Computed values

We ran PBEsol on orthorhombic La2AgCu(010) (Pmn21) (15.0 Å film) and found that its surface formation energy is 1.04 J m-2.

We ran vdW-DF-cx on orthorhombic HfCrP(001) (Pnma) (7.5 Å film) (remark: doubtful: it includes the strain energy of another functional's geometry) and found that its surface formation energy is 2.62 J m-2.

We ran r2SCAN+rVV10 on orthorhombic Co4Ni3(100) (Immm) (6.1 Å film) (remark: doubtful: it includes the strain energy of another functional's geometry) and found that its surface formation energy is 2.85 J m-2.

When orthorhombic Au8AgIn2(001) (Immm) (5.9 Å film) is calculated with r²SCAN, the surface formation energy is 0.88 J m-2.

We ran MACE-MPA-0 (machine-learned potential) on hexagonal MoRu2(0001) (P63/mmc) (13.0 Å film) and found that its surface formation energy is 2.09 J m-2.

When rhombohedral CuAlSe2(11-20) (R3m) (9.9 Å film) is calculated with MACE-MPA-0 (machine-learned potential), the surface formation energy is 0.25 J m-2.

We ran r²SCAN on trigonal Ga3AlPSb3(11-20) (P3m1) (8.4 Å film) and found that its surface formation energy is 0.48 J m-2.

When monoclinic WPt2Ni2(100) (C2/m) (9.0 Å film) is calculated with BEEF-vdW (remark: doubtful: it includes the strain energy of another functional's geometry), the surface formation energy is 2.79 J m-2.

When hexagonal Ir(0001) (P63/mmc) (6.6 Å film) is calculated with HSE06 (remark: doubtful: it includes the strain energy of another functional's geometry), the surface formation energy is 2.85 J m-2.

We ran PET-OMat-S (machine-learned potential) on cubic BaZn(110) (Pm-3m) (22.6 Å film) and found that its surface formation energy is 0.32 J m-2.

When the (110) surface of Y2RuNi (P4/mmm) (9.5 Å film) is calculated with LDA (remark: doubtful: it includes the strain energy of another functional's geometry), the surface formation energy is 1.78 J m-2.

When the (10-10) surface of SnGe3 (R-3) (9.0 Å film) is calculated with r²SCAN, the surface formation energy is 0.61 J m-2.

When trigonal Ni2In2Bi(11-20) (P3m1) (8.8 Å film) is calculated with MS-PBEl (remark: doubtful: it includes the strain energy of another functional's geometry), the surface formation energy is 0.63 J m-2.

We ran LDA on the (010) surface of RbBeCl3 (Cmc21) (13.7 Å film) (remark: doubtful: it includes the strain energy of another functional's geometry) and found that its surface formation energy is 0.22 J m-2.

We ran TM on orthorhombic Ag2Se(100) (Pnma) (10.5 Å film) (remark: doubtful: it includes the strain energy of another functional's geometry) and found that its surface formation energy is 0.31 J m-2.

When orthorhombic YNiAl2(100) (Cmmm) (4.2 Å film) is calculated with PBEsol, the surface formation energy is 1.58 J m-2.